Computed values

Calculations on a La substitutional on Zr adjacent to an interstitial H atom in zircon (ZrSiO₄) (lowest-energy configuration for each charge state) with HSEsol (remark: the pair may not be bound; not checked against measurements) yield a V_rel (q = -2, EF = VBM) of 19.7 Å3, a ΔV_rel (q = -2, EF = EC) of 11.6 Å3, a linear strain dependence of the formation energy under in-plane biaxial tension on (001), defect charge -2, Fermi level pinned at the valence band edge of -350 meV/%, a strain derivative of the defect formation energy for uniaxial stress along [100] (tensile strain positive), charge state -2, EF at the VBM, minimum over defect orientations of -182 meV/% and a maximum strain derivative of the defect formation energy over orientations, uniaxial tension along [100], charge state -2, Fermi level at the VBM of -150 meV/%.

Calculations on a Bi substitutional adjacent to a Zn substitutional in Si (lowest-energy configuration for each charge state) with r²SCAN yield a relaxation volume ΔV_rel of the 0 charge state of 16.4 Å3, a lower bound over defect orientations of the formation energy change per unit tensile biaxial strain in the (001) plane, defect charge 0 of -146 meV/%, a biaxial strain coefficient of the defect formation energy ((001) plane, tensile positive), highest value over all orientations, charge state 0 of -116 meV/%, a strain derivative of the defect formation energy for uniaxial stress along [110] (tensile strain positive), charge state 0, minimum over defect orientations of -92 meV/% and a rate of change of the formation energy with uniaxial-stress tensile strain along [110], q = 0, highest value over orientations of -36 meV/%.

With r²SCAN, we obtain for a Ca substitutional on Al adjacent to a Zn substitutional on Al in AlN (lowest-energy configuration for each charge state) (remark: not checked against measurements) a relaxation volume ΔV_rel of the 0 charge state of 15.1 Å3, a formation energy sensitivity to equibiaxial tensile strain in the (001) plane for the defect with charge 0, ∂E_form/∂ε of -367 meV/%, a strain derivative of the defect formation energy for uniaxial stress along [100] (tensile strain positive), charge state 0, minimum over defect orientations of -135 meV/% and a rate of change of the formation energy with uniaxial-stress tensile strain along [100], q = 0, highest value over orientations of -129 meV/%.

With HSE06, we obtain for a Cl substitutional on O adjacent to a Nb substitutional on Zr in m-ZrO₂ (lowest-energy configuration for each charge state) (remark: not checked against measurements) a relaxation volume ΔV_rel of the 0 charge state of 3.4 Å3.

Calculations on interstitial Sb in zinc-blende GaP [F-43m] (in the lowest form on its migration path) with r²SCAN (remark: a rival form or path lies close; not checked against measurements) yield a V_rel (q = +1, EF = VBM) of 37.3 Å3 and a ΔV_rel (q = +1, EF = EC) of 34.2 Å3.

With HSE06, we obtain for a S substitutional on C adjacent to a vanadium substitutional on Si in 4H-SiC (lowest-energy configuration for each charge state) (remark: not checked against measurements) a relaxation volume ΔV_rel of the 0 charge state of 14.3 Å3, a formation energy sensitivity to equibiaxial tensile strain in the (001) plane for the defect with charge 0, ∂E_form/∂ε of -510 meV/%, a strain derivative of the defect formation energy for uniaxial stress along [100] (tensile strain positive), charge state 0, minimum over defect orientations of -203 meV/% and a rate of change of the formation energy with uniaxial-stress tensile strain along [100], q = 0, highest value over orientations of -198 meV/%.

With r²SCAN, we obtain for Ga on P's site in zinc-blende InP [F-43m] (in its lowest form at each charge) (remark: the spin is unsure) a relaxation volume ΔV_rel of the 0 charge state of 8.7 Å3, a lower bound over defect orientations of the formation energy change per unit tensile biaxial strain in the (001) plane, defect charge 0 of -62 meV/%, a biaxial strain coefficient of the defect formation energy ((001) plane, tensile positive), highest value over all orientations, charge state 0 of -20 meV/%, a strain derivative of the defect formation energy for uniaxial stress along [110] (tensile strain positive), charge state 0, minimum over defect orientations of -31 meV/% and a rate of change of the formation energy with uniaxial-stress tensile strain along [110], q = 0, highest value over orientations of -10 meV/%.

Calculations on As on the Ga site adjacent to a Te substitutional on As in GaAs (lowest-energy configuration for each charge state) with DD-r2SCAN yield a relaxation volume ΔV_rel of the 0 charge state of 19.0 Å3, a formation energy sensitivity to equibiaxial tensile strain in the (001) plane for the defect with charge 0, ∂E_form/∂ε of -102 meV/%, a strain derivative of the defect formation energy for uniaxial stress along [110] (tensile strain positive), charge state 0, minimum over defect orientations of -52 meV/% and a rate of change of the formation energy with uniaxial-stress tensile strain along [110], q = 0, highest value over orientations of -48 meV/%.

Calculations on a La substitutional on Hf adjacent to an O vacancy in m-HfO₂ (lowest-energy configuration for each charge state) with r²SCAN (remark: not checked against measurements) yield a V_rel (q = -1, EF = VBM) of 9.9 Å3, a ΔV_rel (q = -1, EF = EC) of 9.0 Å3, a linear strain dependence of the formation energy under in-plane biaxial tension on (001), defect charge -1, Fermi level pinned at the valence band edge of -197 meV/% and a dE_f/dε (uniaxial stress ∥ [100], tensile ε > 0, q = -1, EF = E_VBM) of -87 meV/%.

Calculations on an Al substitutional on Y adjacent to a N substitutional on O in cubic Y₂O₃ [Ia3̄] (lowest-energy configuration for each charge state) with HSE06 (remark: not checked against measurements) yield a V_rel (q = +2, EF = VBM) of -3.4 Å3 and a ΔV_rel (q = +2, EF = EC) of 5.9 Å3.

With HSE06, we obtain for an interstitial Fe atom in HfSiO₄ [I4₁/amd] (at the lowest point of the migration energy curve) (remark: not checked against measurements) a relaxation volume ΔV_rel of the 0 charge state of 7.7 Å3.

With r²SCAN, we obtain for Si diffusion via vacancies in ZrSi₂ [Cmcm] (self-diffusion, axes labelled so that c < a < b) a relaxation volume in the lowest-energy state of -5.0 Å3 and a relaxation volume at the saddle point of -1.6 Å3.